Simulation summary

Q: What does HSE06 ΔSCF on r²SCAN+rVV10 geometries give for a B atom (bonded to 3 Cl, and to O of the surface) of intact adsorbed BCl3 on a-Al2O3 (7.2 OH/nm²) (surface coverage 0.90 nm⁻²) (remark: its lab check passed, but had no case like this; one small patch, and a learned potential made the glass; the surface is metastable, as it has a lower form; a bond of the surface opens)?
A: The B 1s core-electron binding energy (CEBE) from the adsorbate-free substrate's vacuum level on a scale anchored to one measured line is 198.00 eV.

Q: What does DFT-LDA give for Pca2₁ Hf0.5Zr0.5O2 with 18.8% Sn on the cation sites (mechanically free, single Hf13Zr13Sn6O64 SQS, monodomain, long axis as 1, polarization as 3, sign of P taken from the fluorite reference) (remark: not checked against measurements)?
A: The stiffness matrix element C44 is 88 GPa, the stiffness matrix element C55 is 79 GPa and the stiffness matrix element C66 is 126 GPa.

Task: estimate the r²SCAN with semicore states result for an O atom (bonded to 3 Ga at 1.85 to 1.96 Å) (the higher in coupling of 2 such) in amorphous In-Ga-O with In:Ga = 1:5 (defect-free quenched configuration #1) (remark: such values missed their lab check; a learned potential made the glass).
Answer: oxygen-17 quadrupolar coupling C_Q 4.93 MHz

Task: estimate the ωB97M-V//ωB97X-D3(BJ) result for gas-phase Rh(OAc)3 fragmentation yielding Rh(OAc)2 and OAc (remark: not checked against measurements).
Answer: energy required to break the bond at T = 0 K 3.01 eV

Q: What does B3LYP-D4/C-PCM give for the fifth intermediate in the aqueous cleavage of the Si-N bond of Si(OSiH3)(NH2)2-NHSiH3 (a cluster model of silicon oxynitride) by acid hydrolysis with H3O⁺ (3 further explicit waters, etchant at 1 mol/L, associative path; at this point: adduct)?
A: The Si(central)–N(leaving) bond length is 1.977 Å.

Task: estimate the HSE06 (relaxed in HSE06) result for N on O's site in amorphous In-Ga-Zn oxide (In:Ga:Zn = 2:3:1) (at an O site originally bonded to Ga at 1.88 Å, Ga at 2.02 Å, Zn at 2.12 Å, In at 2.22 Å) (remark: a learned potential made the glass; not checked against measurements, and a related check on crystals missed; one site in one model).
Answer: effective correlation energy U_eff 0.06 eV

Q: What does ωB97M-V//ωB97X-D3(BJ) give for the gas-phase dissociation Ru(allyl)Br(CO)3⁺ → RuBr(CO)3 + allyl⁺ (remark: not checked against measurements)?
A: The E_diss at 0 K is 2.27 eV.

Q: What does r2SCAN meta-GGA give for polar orthorhombic (Pca21) ZrO2 with Sc on 6.25% of the cation sites and Mo on 3.12% of the cation sites (fully relaxed, single Zr29Sc2MoO64 SQS) (remark: not checked against measurements)?
A: The unit-cell parameter a is 5.286 Å, the lattice constant b is 5.061 Å and the unit-cell parameter c is 5.091 Å.

Q: What does r²SCAN+rVV10 give for wurtzite AlN with Li on 8.33% of the cation sites and Ta on 8.33% of the cation sites (stress-free, one quasi-random Al40Li4Ta4N48 cell)?
A: The average Born dynamical charge of Al transverse to the c axis is 2.59 e, the Z*33(Al), mean, with axis 3 along c is 2.79 e, the average Born dynamical charge of Li transverse to the c axis is 0.91 e, the Z*33(Li), mean, with axis 3 along c is 1.10 e, the average Born dynamical charge of Ta transverse to the c axis is 3.98 e and the Z*33(Ta), mean, with axis 3 along c is 4.72 e.

Task: estimate the r2SCAN meta-GGA result for an O atom (bonded to 2 In, 1 Ga and 1 Zn; 2.53 Å from the defect) at an O vacancy (charge 0; the missing O was bonded to 1 In, 1 Ga and 2 Zn; nearest metals In at 1.5 Å, Ga at 1.8 Å, Zn at 2.2 Å, Zn at 2.7 Å and Ga at 3.5 Å) in amorphous InGaZnO4 (cooled at 3 K/ps) (remark: such values missed their lab check; a learned potential made the glass; includes a lasting rearrangement of the glass).
Answer: oxygen-17 quadrupolar coupling C_Q -2.67 MHz and asymmetry parameter of the nuclear quadrupole interaction 0.63

Task: estimate the transition-state theory on optB88-vdW//r²SCAN+rVV10 (no better than guessing on published processes) result for the initial uptake of tetrakis(dimethylamido)hafnium after the inhibitor acetic acid (100 Pa; a layer with a one-molecule gap in each cell wherever it stays) on bare W(110) vs. a-TiO2 (4.1 OH/nm²) (10 Pa precursor partial pressure) (remark: r2SCAN+rVV10 missed its lab check on sticking probabilities; first steps on ideal surfaces, not a film's selectivity; one patch of a glass that a learned potential made; this approach missed its lab check on selectivity; uptake on TiO2 may be too high; uptake on W(110) is rough).
Answer: log10 of the ratio of the uptake rate on W(110) to that on TiO2 at 150 °C -28.1, log10 of the ratio of the uptake rate on W(110) to that on TiO2 at 250 °C -24.8 and log10 of the ratio of the uptake rate on W(110) to that on TiO2 at 350 °C -22.4

Q: What does r2SCAN meta-GGA give for a (100) slab of titanium mononitride (TiN) in Fm-3m (bulk cleaved between layers separated by 2.12 Å, 16.9 Å slab with Ti and N in each outermost layer, after relaxation in the 1×1 cell, N lying 2.15 Å inward of the outermost atom)?
A: The out-of-plane displacement Δz from the bulk site (positive outward) is 0.01 Å, the in-plane displacement from the bulk position is 0.00 Å, the Bader charge is -1.83 e and the closest N-Ti contact is 1.986 Å.

Q: What does ωB97X-D3(BJ) give for gaseous Ir(CO)2(NO)⁺ (doublet, cation of: dicarbonyl(nitrosyl)iridium)?
A: The length of the shortest bond between central Ir and ligand C is 1.842 Å, the center-to-ligand d_max(Ir–C) is 1.972 Å, the Ir–N distance is 1.905 Å, the C–Ir–C angle is 90 degrees, the smallest C–Ir–N bond angle is 98 degrees and the largest carbon–iridium–nitrogen bond angle is 171 degrees.

Task: estimate the CCSD(T)//ωB97X-D3(BJ) (ωB97X-V for some structures) result for the gas-phase silylation MoCl5 + SiH4 → Mo(SiH3)Cl4 + HCl (remark: not checked against measurements; its basis overbinds saddles with such heavy atoms, so the barrier is probably too low).
Answer: enthalpy of the doublet transition state relative to the separated reactants at 298 K 76.9 kJ mol⁻¹

Q: What does HSE06 hybrid DFT give for Si-doped t-HfO2 (P42/nmc, 3.12% Si on cation sites) (fully relaxed, single Hf31SiO64 SQS) (remark: not checked against measurements; the tetragonal cell is distorted, and is tetragonal only on average)?
A: The minimum pseudocubic lattice parameter is 5.055 Å, the intermediate pseudocubic lattice constant is 5.081 Å and the longest pseudocubic lattice parameter is 5.210 Å.

Q: What does GGA-PBEsol give for TiO2 in the rutile structure with Si occupying 1 of the Ti sites in 8 formula units ((001)-oriented film under +2% biaxial strain, space group C2) (remark: not checked against measurements)?
A: The strain energy E_strain relative to the zero-stress cell is 21.3 meV per formula unit and the mean in-plane stress σ∥ (tension positive) is 4.7 GPa.

Q: What does transition-state theory on rev-vdW-DF2//r²SCAN+rVV10 give for the reaction Ru(tmm)(CO)3 → Ru(tmm)(CO)2* + CO (Ru(tmm)(CO)3 = tricarbonyl(trimethylenemethane)ruthenium) at a full inhibitor layer of butanoic acid (bound by nPrCOOH + OH* → C4H7O2* + H2O; 0.7 per nm²) on methylated amorphous SiO2 as a model for SiOCH, with 2.8 Si–CH3 nm⁻² and 1.4 OH nm⁻² (1.45 nm² surface unit cell, gas-phase pressure of 10 Pa) (remark: not checked against measurements; an unconfirmed saddle; one patch of a glass that a learned potential made; the slab may have a lower form; with estimated vibrations)?
A: The activation energy of the reaction from the adsorbed state, from the local Arrhenius slope at 250 °C is 1.72 eV, the log10 of the rate constant from the adsorbed state in s⁻¹ at 250 °C is -3.5, the log10 of the rate constant of the reverse reaction in s⁻¹ at 250 °C is 9.8 and the log10 γ (γ = reaction probability per collision) at 250 °C is -17.5.

Task: estimate the ωB97M-V//ωB97X-D3(BJ) result for the gas-phase dissociative ionization e⁻ + NbF5(C2H4) → NbF5⁺ + C2H4 + 2 e⁻ (remark: not checked against measurements).
Answer: thermodynamic threshold (T = 0 K) 13.59 eV

Q: What does PBE0-D3(BJ) give for gaseous MoHCl3?
A: The molecular dipole is 0.40 D, the HOMO eigenvalue is -7.33 eV, the computed HOMO–LUMO gap is 3.93 eV, the zero-point vibrational energy (ZPVE) is 26.8 kJ mol⁻¹, the entropy at 298 K and standard pressure is 354 J/(mol K) and the ω of the strongest IR band (harmonic) is 467 cm-1.

Task: estimate the transition-state theory on rev-vdW-DF2//r²SCAN+rVV10 result for the reaction GeH4(g) → GeH3* + H* (dissociative adsorption; GeH3 goes to the Si atom and H to the Ge atom) at two bonded surface atoms (bare Si and bare Ge) on H-covered Si(110) surface, apart from the reacting sites (1.25 nm² slab cell) (remark: r2SCAN+rVV10 missed its lab check on barriers; a lower path may exist; one fragment hasn't reached its own site).
Answer: lg(r/s⁻¹) per free surface site, gas → TS, 1 Torr, 400 °C 1.0, lg(r/s⁻¹) per free surface site, gas → TS, 1 Torr, 600 °C 1.6, lg(r/s⁻¹) per free surface site, gas → TS, 1 Torr, 800 °C 2.0, lg(r/s⁻¹) per free surface site, gas → TS, 1 Torr, 1000 °C 2.3, lg(k/s⁻¹), adsorbed state → TS, at 400 °C 8.3 and lg(k/s⁻¹), adsorbed state → TS, at 600 °C 9.3

Q: What does r2SCAN meta-GGA give for an O atom (bonded to 1 Ga and 3 Zn; 2.84 Å from the defect) at an O vacancy (charge 0; the missing O was bonded to 1 Ga and 3 Zn; nearest metals Zn at 1.3 Å, Zn at 1.6 Å, Zn at 1.8 Å, Ga at 2.3 Å and Zn at 3.3 Å) in amorphous Ga-Zn-O with Ga:Zn = 1:5 (remark: such values missed their lab check; a learned potential made the glass; the sign means little, as η is near 1)?
A: The oxygen-17 quadrupolar coupling C_Q is -3.36 MHz and the asymmetry parameter of the nuclear quadrupole interaction is 0.92.

Task: estimate the CCSD(T)//PBE0-D3(BJ) result for the gas-phase reaction SnMe3(NH2) → SnMe3 + NH2 (remark: not checked against measurements).
Answer: enthalpy of bond dissociation at 298 K 325.5 kJ mol⁻¹

Q: What does HSE06 hybrid DFT give for interstitial Mn in C in Fd-3m?
A: The distance between Mn and its nearest neighbor C in the +1 charge state is 1.73 Å, the distance between Mn and its nearest neighbor C in the 0 charge state is 1.73 Å, the distance between Mn and its nearest neighbor C in the -1 charge state is 1.72 Å and the distance between Mn and its nearest neighbor C in the -2 charge state is 1.71 Å.

Task: estimate the LC-ωPBE-D3(BJ)/SMD//B3LYP-D4 result for HF2⁻-induced Si–O scission of SiF3-OSi(NH2)3 (SiON cluster model) in water (plus 3 explicit H2O, etchant conc. 1 M, proceeding associatively) (remark: this method missed its lab check; no saddle was found, so a constrained structure stands in for it).
Answer: ΔG‡(TS1) vs. separated reactants (Si–O formation + H transfer, 25 °C) 28.6 kJ mol⁻¹